{"compound": "Mo(CO)6 adsorbed on dried amorphous SiO2, with strained, exposed Si and 1.4 free OH per nm²", "system": "coverage 0.69 per nm², intact", "method": "r2SCAN+rVV10", "remark": "one small patch, and a learned potential made the glass; the surface is metastable, as it has a lower form", "E_def(surface) [eV]": 0.02, "energy cost of distorting the adsorbate from its free geometry to its adsorbed geometry [eV]": 0.05, "E_int between the deformed adsorbate and surface [eV]": -0.74, "change in nonlocal dispersion energy on adsorption [eV]": -0.52}